r2SCAN+D4 predicts that ordered InSe0.25S0.75 (space group P1, no. 1) (remark: doubtful: it includes the strain energy of another functional's geometry) has an InSe–InS mixing energy (C2/m endmembers as reference) of 3.705 meV/atom.
hybrid DFT (HSE06) predicts that the (110) surface of La2AsSe (space group P4/mmm) (6.1 Å film) has a computed band gap of 0.0 eV.
PET-OMat-S (machine-learned potential) gives Ru substituting for Fe (8-fold site) in Fe5Al6 (space group C2/m) (1 in 15) a substitutional energy of -0.6 eV.
DFT (PBEsol) gives Ba2Pt3CuGe4 (space group P-4m2, no. 115) a DOS within ~0.4 eV of EF of 0.510 states/eV per atom.
DFT (r2SCAN) predicts that Mo substituting for Ta in Ta2Ni3Zn (space group P63/mmc) (1 in 12) has a DOS within ~0.4 eV of EF of 1.033 states/eV per atom.
DFT (r2SCAN) predicts that the (110) surface of YSc2Al (space group P4mm) (9.4 Å film) has a work function φ of 3.1 eV.
DFT (PBEsol) predicts that the (001) scheelite-type ScVO4 surface (space group I41/a, no. 88) (t_film = 5.3 Å) has an electron affinity (EA) of 4.9 eV.
DFT (r2SCAN) gives HfSi2C3 (space group Imm2, no. 44) a V/N of 12 Å³ per atom.